LiNCO [R-3] / CAM-B3LYP / calculated band-gap energy 9.5 eV